First-principles data

TaWO4 [Cm], neutral W vacancy, 36-atom cell; r2SCAN+D3(BJ); mean outward NN displacement Δr around the defect 0.286 Å; largest displacement magnitude among host-lattice atoms 0.369 Å
monazite-type LaAsO4 [P21/c], neutral O vacancy (site 4 of 4), 24-atom cell; DFT-HSE06; mean outward NN displacement Δr around the defect -0.221 Å; largest displacement magnitude among host-lattice atoms 0.245 Å
AlPt₄La₂Ge₃ [#115], neutral missing platinum atom (V(Pt)) (site 3 of 3), 30-atom cell; DFT-r2SCAN; mean outward NN displacement Δr around the defect -0.067 Å; largest displacement magnitude among host-lattice atoms 0.119 Å
NbRu2Pt [P4/mmm], neutral Pt-on-Nb antisite, 32-atom cell; DFT-r2SCAN; mean outward NN displacement Δr around the defect -0.014 Å; largest displacement magnitude among host-lattice atoms 0.042 Å
Ti2Ir [I4/mmm], neutral Ir-on-Ti antisite, 27-atom cell; DFT-r2SCAN; mean outward NN displacement Δr around the defect 0.014 Å; largest displacement magnitude among host-lattice atoms 0.044 Å
Lu₂O₂Se [#194], neutral missing oxygen atom (V(O)), 30-atom cell; DFT-r2SCAN; mean outward NN displacement Δr around the defect 0.042 Å; largest displacement magnitude among host-lattice atoms 0.052 Å
AlNbHf₂ [#123], neutral missing niobium atom (V(Nb)), 32-atom cell; DFT-r2SCAN; mean outward NN displacement Δr around the defect -0.007 Å; largest displacement magnitude among host-lattice atoms 0.090 Å
Sr2Cu3ZnSn4 [P-4m2], neutral Sn vacancy (site 1 of 3), 30-atom cell; DFT-r2SCAN; mean outward NN displacement Δr around the defect 0.056 Å; largest displacement magnitude among host-lattice atoms 0.116 Å
Cu₅Pd₃ [#65], neutral missing copper atom (V(Cu)) (site 3 of 3), 32-atom cell; DFT-r2SCAN; mean outward NN displacement Δr around the defect -0.021 Å; largest displacement magnitude among host-lattice atoms 0.112 Å
SbSe [#12], neutral missing antimony atom (V(Sb)), 36-atom cell; r2SCAN+D3(BJ); mean outward NN displacement Δr around the defect -0.241 Å; largest displacement magnitude among host-lattice atoms 0.793 Å
GaMnMg₂N₄ [#31], neutral missing nitrogen atom (V(N)) (site 3 of 3), 32-atom cell; DFT-r2SCAN; mean outward NN displacement Δr around the defect 0.039 Å; largest displacement magnitude among host-lattice atoms 0.164 Å
In₃Y₁₀Te₃ [#189], neutral indium-on-yttrium antisite (In(Y)) (next to 2 In, 3 Te and 10 Y), 32-atom cell; DFT-r2SCAN; mean outward NN displacement Δr around the defect 0.010 Å; largest displacement magnitude among host-lattice atoms 0.253 Å
Sr2Pt3PdAl4 [P-4m2], neutral Al-on-Pt antisite (4-fold site), 30-atom cell; DFT-r2SCAN; mean outward NN displacement Δr around the defect 0.105 Å; largest displacement magnitude among host-lattice atoms 0.143 Å
La2YLuO6 [R3], neutral Y-on-La antisite (site 1 of 2), 30-atom cell; DFT-r2SCAN; mean outward NN displacement Δr around the defect -0.114 Å; largest displacement magnitude among host-lattice atoms 0.172 Å
AgK₅O₂Cl₂ [#65], neutral missing potassium atom (V(K)) (14-fold site), 30-atom cell; DFT-r2SCAN; mean outward NN displacement Δr around the defect 0.080 Å; largest displacement magnitude among host-lattice atoms 0.278 Å
Sc4Rh2PdZn [R-3m], neutral Zn vacancy, 32-atom cell; DFT-r2SCAN; mean outward NN displacement Δr around the defect -0.071 Å; largest displacement magnitude among host-lattice atoms 0.076 Å
In₂CuAu₉ [#123], neutral missing indium atom (V(In)), 24-atom cell; DFT-r2SCAN; mean outward NN displacement Δr around the defect -0.057 Å; largest displacement magnitude among host-lattice atoms 0.094 Å
Zn₂CdO₃ [#9], neutral missing oxygen atom (V(O)) (site 2 of 3), 36-atom cell; DFT-r2SCAN; mean outward NN displacement Δr around the defect -0.138 Å; largest displacement magnitude among host-lattice atoms 0.461 Å
WTiP₂ [#164], neutral titanium-on-tungsten antisite (Ti(W)), 36-atom cell; DFT-r2SCAN; mean outward NN displacement Δr around the defect -0.005 Å; largest displacement magnitude among host-lattice atoms 0.061 Å
Cd4Zn3S5Te2 [R3m], neutral S vacancy (site 3 of 5), 42-atom cell; DFT-r2SCAN; mean outward NN displacement Δr around the defect 0.065 Å; largest displacement magnitude among host-lattice atoms 0.910 Å
IrRh₃Ge₄ [#6], neutral missing germanium atom (V(Ge)) (site 4 of 4), 32-atom cell; DFT-r2SCAN; mean outward NN displacement Δr around the defect 0.011 Å; largest displacement magnitude among host-lattice atoms 0.108 Å
Pd₆Ba₂SiAs [#166], neutral missing barium atom (V(Ba)), 30-atom cell; DFT-PBEsol; mean outward NN displacement Δr around the defect -0.057 Å; largest displacement magnitude among host-lattice atoms 0.459 Å
AgPt₃ [#12], neutral platinum-on-silver antisite (Pt(Ag)), 36-atom cell; DFT-r2SCAN; mean outward NN displacement Δr around the defect -0.012 Å; largest displacement magnitude among host-lattice atoms 0.033 Å
Zn₄Mg₃O₇ [#44], neutral missing oxygen atom (V(O)) (site 3 of 4), 28-atom cell; DFT-r2SCAN; mean outward NN displacement Δr around the defect -0.140 Å; largest displacement magnitude among host-lattice atoms 0.265 Å
Cd₄SSe₃ [#6], neutral selenium-on-sulfur antisite (Se(S)) (site 1 of 2), 32-atom cell; DFT-HSE06; mean outward NN displacement Δr around the defect 0.078 Å; largest displacement magnitude among host-lattice atoms 0.098 Å
Pb₃Zr₅P [#193], neutral missing lead atom (V(Pb)), 36-atom cell; DFT-r2SCAN; mean outward NN displacement Δr around the defect -0.035 Å; largest displacement magnitude among host-lattice atoms 0.096 Å
AlGa₂Sb₃ [#25], neutral gallium-on-antimony antisite (Ga(Sb)) (site 1 of 4), 24-atom cell; DFT-r2SCAN; mean outward NN displacement Δr around the defect -0.143 Å; largest displacement magnitude among host-lattice atoms 0.189 Å
Al₂Ga₃InAs₆ [#1], neutral missing aluminum atom (V(Al)), 36-atom cell; DFT-r2SCAN; mean outward NN displacement Δr around the defect -0.198 Å; largest displacement magnitude among host-lattice atoms 0.239 Å
InB₄N₄P [#160], neutral missing boron atom (V(B)) (site 1 of 4), 40-atom cell; DFT-r2SCAN; mean outward NN displacement Δr around the defect -1.353 Å; largest displacement magnitude among host-lattice atoms 1.466 Å
CuAgSrGe₂ [#119], neutral missing strontium atom (V(Sr)), 25-atom cell; DFT-r2SCAN; mean outward NN displacement Δr around the defect -0.016 Å; largest displacement magnitude among host-lattice atoms 0.053 Å
AgAu₆V [#123], neutral gold-on-vanadium antisite (Au(V)), 32-atom cell; DFT-r2SCAN; mean outward NN displacement Δr around the defect 0.033 Å; largest displacement magnitude among host-lattice atoms 0.037 Å
CdPtLu₄ [#216], neutral missing platinum atom (V(Pt)), 24-atom cell; DFT-r2SCAN; mean outward NN displacement Δr around the defect -0.027 Å; largest displacement magnitude among host-lattice atoms 0.064 Å